First-principles data

Q: What does DFT-LDA give for MgMnSe2 (P-4m2, no. 115) (under biaxial strain of +1% in the (001) plane)?
A: The directionally averaged hole effective mass (harmonic mean) is 0.333 m₀, the largest local spin magnetic moment μ_spin is 4.141 μB, the MCA energy (positive for easy-axis anisotropy) is 0.034 meV per atom, the MAE per unit volume (positive for easy-axis anisotropy) is 0.212 MJ/m³ and the atomic orbital magnetic moment (most magnetic element) is 0.018 μB.

Q: What does SCAN0 give for Cu2CdO4 (I41/a, no. 88)?
A: The calculated Eg is 2.70 eV.

Task: estimate the DFT (PBEsol) result for Zr4Ni7Ge6 (Im-3m).
Answer: cell volume per atom 14.2 Å³ per atom

Task: estimate the r2SCAN meta-GGA result for RhSnTe (P21/c, no. 14) (under biaxial strain of -3% in the (010) plane).
Answer: cell volume per atom 21.7 Å³ per atom

Task: estimate the r2SCAN+rVV10 result for FePt3Ni2 (P1, no. 1) (Cm configuration).
Answer: density of states within about 0.4 eV of the Fermi energy 0.696 states/eV per atom, near-EF spin polarization -52.38 % and largest local spin magnetic moment μ_spin 3.344 μB

Q: What does r2SCAN+rVV10 give for Rh6CoNiAl8 (I4/mmm, no. 139)?
A: The density of states within about 0.4 eV of the Fermi energy is 0.353 states/eV per atom.

Task: estimate the r2SCAN+rVV10 result for MnSe5F (P1, no. 1).
Answer: net magnetic moment μ 0.69 Bohr magnetons per atom

Task: estimate the HSE06 hybrid DFT result for Zr3TiSe8 (Cmmm) (+3% uniaxial strain along [010]).
Answer: calculated direct band gap 0.601 eV, E(ε) − E(0) 8.544 meV per atom and σ (uniaxial, tension positive) 3.572 GPa